DFT results

We ran LAK on ordered Al<sub>0.5</sub>In<sub>1.5</sub>Ge<sub>2</sub>O<sub>7</sub> (space group No. 166) and found that its hole mass (harmonic mean over directions) is 2.133 m_e.

When CrTa<sub>4</sub>ZrB<sub>6</sub> (space group No. 10) is calculated with optB88-vdW, the volume is 12 Å³/atom.

We ran DFT-HSE06 on B19 TiPd (space group Pmma) (-1% uniaxial strain along [001]) and found that its calculated band gap is 0.0 eV.

When Ta<sub>2</sub>Ag<sub>9</sub>Ni (space group No. 123) is calculated with HISS (remark: doubtful), the net moment is 0.4 μB/atom.

When HoTeH (space group P-6m2) is calculated with PET-OMat-S (machine-learned potential) (remark: not the ground state), the lowest optical phonon at the zone centre (negative if imaginary) is 138.5 cm⁻¹.

We ran DFT-r2SCAN on Zr<sub>4</sub>GaSnC<sub>2</sub> (space group No. 187) and found that its calculated band gap is 0.0 eV.

We ran rMS-RPBEl on Fe<sub>3</sub>CoAl<sub>4</sub> (space group No. 123) (pressurized to 4 GPa) and found that its density of states within about 0.2 eV of the Fermi level is 0.795 states/eV per atom, its spin polarisation near the Fermi level is -67.85 % and its largest spin moment on one atom is 0.798 μB.

When Sr3TiSiO7 (space group I4mm) is calculated with DFT-PBEsol, the mean electron mass is 0.56 m_e.